Calculated properties

vanadium nitride (P-6m2), Au in solid solution, chemical potentials bounded by the elemental phases or spontaneous vacancy formation, competing compounds not considered by DFT (r2SCAN) (remark: not checked against measurements) => equilibrium interstitial diffusion activation energy Q in the V-rich limit, measured from its lowest-energy site 9.26 eV, equilibrium interstitial diffusion activation energy Q in the N-rich limit, measured from its lowest-energy site 11.97 eV
the reaction RuCl4* → RuCl3* + Cl* on Ru(0001) precovered with 5.9 Cl per nm², 1.02 nm² cell by rev-vdW-DF2 (remark: this method missed its lab check on clean surfaces' barriers; the barrier may be too high, as the path starts above the reactants' lowest state; only an estimate, as no saddle converged) => ΔΔE_TS (covered − clean, each vs. gas phase) 3.49 eV
unsupported 8-cation-layer HfO2 (-101) slab cleaved from the monoclinic P21/c phase, with 4 adsorbed H2O per face in a 35 Å² surface unit cell by one-shot HSE06 on r2SCAN+rVV10 orbitals and geometries (remark: the same calculation in r2SCAN+rVV10 missed its lab check) => surface energy γ (mean of both faces, relative to the crystal and free H2O at 0 K) -0.5 J/m²
gas-phase protolysis NbH3Cp2 + N2H4 → NbH3(NH2NH)Cp + CpH by transition-state theory with Eckart tunneling on ωB97M-V//ωB97X-D3(BJ) (remark: this method missed its lab check on rates) => log₁₀ of the rate coefficient in cm³ molecule⁻¹ s⁻¹ at 100 °C in the high-pressure limit -33.5, log₁₀ of the rate coefficient in cm³ molecule⁻¹ s⁻¹ at 200 °C in the high-pressure limit -29.5, log₁₀ of the rate coefficient in cm³ molecule⁻¹ s⁻¹ at 300 °C in the high-pressure limit -26.9, log₁₀ of the rate coefficient in cm³ molecule⁻¹ s⁻¹ at 400 °C in the high-pressure limit -24.9
amorphous multicomponent oxide with In, Ga and Zn cations in a mole ratio of 2:3:1, Ga atom (bonded to 5 O; 3.31 Å from the defect) at interstitial H (charge -1; as H on metal; nearest metals Zn at 1.7 Å, Ga at 2.0 Å, In at 2.2 Å, In at 2.3 Å and Zn at 2.9 Å) by LAK on r2SCAN geometries (remark: such values missed their lab check; a learned potential made the glass; usually not the lowest form at this charge) => C_Q(⁷¹Ga) -11.9 MHz
free-standing θ-Al2O3(001) slab (C2/m) with 5 cation layers, Miller indices referred to a 11.8 × 2.9 × 5.6 Å cell, clean surface by one-shot HSE06 on r2SCAN+rVV10 orbitals and geometries (remark: not checked against measurements; the k-mesh can miss a band edge) => electron affinity (EA) from the bulk conduction band minimum, higher-vacuum-level face 4.40 eV
cubic SrTiO3 (Pm-3m) doped with Sb on 3.7% of the Ti sites (6.2×10²⁰ cm⁻³), neutral dopants arranged periodically, fixed undoped r2SCAN cell, without spin-orbit interaction by LAK on r2SCAN geometries (remark: not checked against measurements; forms that distort the whole host were lower) => zone-folding-corrected Fermi velocity ratio vF(doped)/vF(undoped band) 0.98, unfolded spectral weight at the Fermi wave vector kF 89 %, contribution of antimony orbitals to the band on the Fermi surface (FS) 0.1 %, band weight on replaced host atom (undoped, at FS) 3.6 %
Ca single atom + 2 V_Se2 (adjacent columns) in free-standing 1H-WSe2 monolayer, transition state for permeation through the layer by r2SCAN+rVV10 (remark: an electronic state is unsure; the highest hop lies on one face, not in the crossing) => sheet distortion energy (E_dist) 0.56 eV
nucleophilic cleavage of the Si–Br bond in Si(SiH3)3–Br (a cluster model for Si following a halogen etch) by the F⁻ anion in aqueous media, 2 additional explicit water molecules, 1 M etchant, associative mechanism by ωB97M-V/SMD//B3LYP-D4 (remark: this method missed its lab check; no saddle was found, so a constrained structure stands in for it; in ωB97M-V/SMD it lies below a neighboring minimum, so is no barrier from that side) => Gibbs free energy of the first transition state (Si-F bond formation) relative to the separated reactants at 25 °C 23.5 kJ/mol
α-quartz SiO2 (P3221), Hf on Si's site next to S on O's site, charge -1, spin 1/2, about C1 symmetry, nucleus: Si with 3 O at 1.64 to 1.66 Å and 1 S at 2.06 Å, 3.03 Å from the atom with the most spin by PBEsol on HSE06 geometries (remark: this charge is never the stable one) => net spin within the atom's Voronoi cell 0.186 electrons
fcc Rh(111) / ~10 Å melt-quenched Ta2N / fcc Rh(111) junction, lowest-energy configuration among 3 small samples, ordered bottom → top, parallel close-packed directions, leads aligned to each other by RPBE (remark: the same calculation in r2SCAN missed its lab check; a learned potential made the glass; the film has at least partly crystallized) => W_sep,rigid at the weakest cut 2.72 J/m², W_sep (relaxed) at the weakest rigid cut 2.47 J/m², rigid W_sep between the lower Rh and the Ta2N 5.42 J/m², rigid work of separation between the Ta2N and the upper Rh 5.61 J/m²
complex of one nitrogen vacancy and 2 hydrogen atoms near the interface of Si3N4 on Si(001), depth in a-Si3N4 = 2.1 Å, relative to interface 1 by HISS (remark: one site in one model; one charge is only metastable; includes a wider rearrangement of the stack; the defect moves or rebonds away from this site; the same calculation in HSE06 missed its lab check) => 0/-1 trap level above the silicon valence band edge -0.46 eV
amorphous Hf2Si2O5N2, reaction Hf-O + H2 → Hf-H + H-O of one molecule with one Hf-O bond, at one 2.17 Å bond picked as typical, with the attacked Hf bonded to 6 O and 1 N, and the leaving O to 1 Si and 2 Hf at angles of 98° and 121° to the bond by r2SCAN+rVV10 (remark: a learned potential made the glass) => zero-point energy correction to the pre-reaction complex energy (relative to the free gas and the empty glass) 0.19 eV
4H-silicon carbide, complex of a fluorine interstitial and a scandium-for-silicon substitution, 4H polytype, charge -1, spin 1/2, on the quasi-cubic site of Si, about C1 symmetry, nucleus: Si with 1 F at 1.88 Å and 4 C at 1.89 to 1.97 Å, 1.92 Å from the atom with the most spin by r2SCAN on HSE06 geometries (remark: this charge is never the stable one) => net spin within the atom's Voronoi cell -0.002 electrons
molybdenum disilicide (I4/mmm), Ir_i migration by PBEsol on r2SCAN geometries (remark: not checked against measurements) => Em in the (001) plane 3.21 eV, upper limit on the migration energy for diffusion in all three dimensions 3.67 eV
adsorbate-free Ir(111) surface, ordered monolayer of the carboxylic acid C11H5F17O2 (R-COOH → RCOO* + ½ H2, R = 1H,1H,2H,2H-perfluorodecyl), grafting density 2.24 molecules/nm², 1 per simulation cell by optB88-vdW on rev-vdW-DF2 geometries (remark: this kind of calculation missed its lab check; such changes were mostly too negative; noisy by about 0.05 eV) => work function change upon coating -1.00 eV
amorphous GaZnO_x (Ga/Zn = 1/2), O atom (bonded to 3 Ga and 1 Zn at 1.88 to 2.14 Å), non-defective cell, melt-quench realization 6 by LAK on r2SCAN geometries (remark: such values missed their lab check; a learned potential made the glass; the sign means little, as η is near 1) => oxygen-17 quadrupolar coupling C_Q -2.42 MHz
HCl-modified Si(100) (5.1 HCl nm⁻² added to the bare p(2×2) buckled-dimer surface), recoil ejection of H from the surface, momentum imparted along the outward normal to H lying 0.81 Å below the uppermost atom and held to the surface by 1 H-Si bond, 1.18 nm² surface cell at 0 K by r2SCAN molecular dynamics (remark: this method missed its lab check on differences between elements' cohesive energies; from the kinematics of one elastic head-on hit from behind, so not a sputtering threshold) => min. He ion impact energy for threshold recoil 5.95 eV, min. Ne ion impact energy for threshold recoil 21.1 eV, min. Ar ion impact energy for threshold recoil 39.9 eV, min. Kr ion impact energy for threshold recoil 81.5 eV, min. Xe ion impact energy for threshold recoil 127 eV, minimum incident electron energy to transfer the threshold recoil energy 1.76 keV
amorphous Ta2O5 surface with an OH density of 4.7 nm⁻², reaction O-H* + O-AlMe(OiPr)* → (O)2Al(OiPr)* + CH4 (later ligand exchange; following O-H* + AlMe2(OiPr) → O-AlMe(OiPr)* + CH4; the grafted Al is bonded to one O and one OH of the surface), 1.27 nm² surface cell by ωB97M-V//r2SCAN+rVV10 (remark: not checked against measurements; may be largely strain; one patch of a glass that a learned potential made) => overall reaction energy, products separated -0.32 eV, reaction energy ΔE before by-product desorption, products adsorbed -0.52 eV, E_des (product) 0.20 eV
amorphous multicomponent oxide with In, Ga and Zn cations in a mole ratio of 1:1:4, Zn atom (neighbours O at 1.96, 1.97 and 2.04 Å; H at 1.59 Å; nearest metal Zn at 3.02 Å; 1.59 Å from the defect) at interstitial H (charge -1; as H on metal; nearest metals Zn at 1.6 Å, Ga at 2.2 Å, Ga at 2.6 Å, Ga at 3.0 Å and Zn at 3.1 Å) by r2SCAN ΔSCF (remark: not checked against measurements; a learned potential made the glass; usually not the lowest form at this charge; includes a lasting rearrangement of the glass; without the cell's charged background, about 0.2 eV higher per unit of positive charge) => Zn 2p XPS binding energy shift vs. the mean over Zn atoms in the defect-free film -0.17 eV
diplatinum silicide (I4/mmm), under (011)[11-1] shear, all other stress components relaxed by DFT (PBEsol) (remark: not checked against measurements; the crystal gives way abruptly) => shear strain (engineering) at peak stress 5.2 %
the aqueous equilibrium [Au(NO3)(H2O)] ⇌ [Au(NO3)(OH)]⁻ + H⁺, ligand, in any protonation state: nitrate by ωB97M-V/SMD//B3LYP-D4 with 12 explicit outer waters plus a DLPNO-CCSD(T) correction found without them (remark: the same calculation in ωB97M-V/SMD missed its lab check; the method's mean absolute error on like measurements is 1.9 log units) => ionisation constant pKa at 25 °C 4.7
amorphous multicomponent oxide with In, Ga and Zn cations in a mole ratio of 4:1:1, O atom (bonded to 2 In and 1 Ga at 1.86 to 2.12 Å), non-defective cell, melt-quench realization 7 by r2SCAN with semicore states (remark: such values missed their lab check; a learned potential made the glass) => oxygen-17 quadrupolar coupling C_Q 4.09 MHz
the reaction HCl* → Cl* + H* on Ru/Si-terminated CsCl-type RuSi(110) precovered with 6.2 P per nm², 0.97 nm² cell by optB88-vdW//rev-vdW-DF2 (remark: the same calculation in rev-vdW-DF2 missed its lab check on clean surfaces' barriers; the surface itself rearranges) => reverse activation barrier from the separately adsorbed products 0.83 eV
V2N (P-31m), Bi migration by the vacancy mechanism, on V's site, paired with a vacancy of V by DFT (r2SCAN) => Bader charge on Bi in the most stable configuration -0.42 e, magnetic moment of Bi in the lowest-energy state 0 μB, ground-state relaxation volume 7.5 Å^3, shortest Bi–V interatomic distance in the most stable configuration 2.50 Å, shortest Bi–N interatomic distance in the most stable configuration 2.76 Å
a free-standing (-111) film of 6 cation layers cut from monoclinic (P21/c) Hf0.5Zr0.5O2, Hf and Zr in alternate planes, bare, doped with 1 Be for Hf and 1 O vacancy per 44 Å² cell, dopants in the second cation layer by r2SCAN+rVV10 (remark: not checked against measurements; includes a move of the O vacancy to the surface) => mean change on doping in the bond vectors of cation layer 1, counted from the face near the dopants 0.90 Å, mean change on doping in the bond vectors of cation layer 2, counted from the face near the dopants 0.53 Å, mean change on doping in the bond vectors of cation layer 3, counted from the face near the dopants 0.14 Å, mean change on doping in the bond vectors of cation layer 4, counted from the face near the dopants 0.06 Å, mean change on doping in the bond vectors of cation layer 5, counted from the face near the dopants 0.03 Å, mean change on doping in the bond vectors of cation layer 6, counted from the face near the dopants 0.02 Å
amorphous InGaZnO4 of low density (5.53 g/cm³), O atom (neighbours Zn at 1.98 Å (which has 5 O), Zn at 1.99 Å (4 O), Zn at 2.04 Å (4 O), In at 2.05 Å (5 O)), defect-free, quenched sample 8, 1 eV broadening, energy scale calibrated to ZnO's measured peak by LAK with a full core hole on r2SCAN geometries (remark: such values missed their lab check; a learned potential made the glass) => oxygen K-edge XAS onset (0.25 Mb cross-section threshold) 531.36 eV, E_centroid (O K-edge XAS, 528–548 eV) 538.45 eV, X-ray absorption peak energy Ep (O K edge, 1st of 4 peaks) 534.9 eV, position of the 2nd of 4 oxygen K-edge absorption peaks 536.5 eV, energy of the 3rd of 4 absorption maxima at the oxygen K edge 538.4 eV, energy of the 4th of 4 peaks in the oxygen K-edge X-ray absorption spectrum 544.4 eV
wurtzite ZnO (P63mc), Ag on Zn's site next to a vacancy of O, net spin 0 μB at charge +1 and 1 μB at charge 0 by r2SCAN + one-dimensional multiphonon theory with HSE06 coupling (remark: one charge is never the lowest (negative U); near or past the s-wave limit, so it only shows fast capture; such values missed their lab check badly, and real capture can be far faster) => direct NMP electron capture cross section, 300 K, charge state +1 1.1e-12 cm²
Si dangling bond with three C back bonds near the interface of SiO2 on 4H-SiC{0001} polar faces, 0.8 Å into the 4H-SiC from interface 1, the Si face, (0001), of 4H-SiC against SiO2, total charge 0, reaction: Si-H + H′2 → Si-H′ + HH′ by RPBE (remark: one path at one site in one model; an end point may not be fully relaxed; the reactants have a lower arrangement; the same calculation in HSE06 missed its lab check) => activation energy of the forward reaction 2.52 eV
gas-phase ligand exchange Ni(acac)2 + Al(CH3)2Cl → Ni(acac)Cl + Al(acac)(CH3)2, acac: acetylacetonate by ωB97X-D3(BJ) (remark: a ground state's spin is unsure) => entropy of reaction at 298 K and 1 bar -4.8 J/(mol K), zero-point energy correction to the reaction enthalpy 1.7 kJ/mol
amorphous GaZnO_x (Ga/Zn = 1/1), O atom (bonded to 1 Ga and 2 Zn; 2.74 Å from the defect) at an O vacancy (charge 0; the missing O was bonded to 1 Ga and 2 Zn; nearest metals Ga at 1.5 Å, Zn at 1.6 Å, Zn at 1.8 Å, Zn at 2.9 Å and Zn at 3.8 Å) by DFT (r2SCAN) (remark: such values missed their lab check; a learned potential made the glass) => oxygen-17 quadrupolar coupling C_Q 4.98 MHz, quadrupolar asymmetry 0.62
Y-doped rocksalt AlN with 25% of the cation sites substituted, stress-free, Al36Y12N48 SQS supercell, one configuration by r2SCAN+rVV10 (remark: this method missed its lab check) => ΔE relative to wurtzite 161.4 meV per formula unit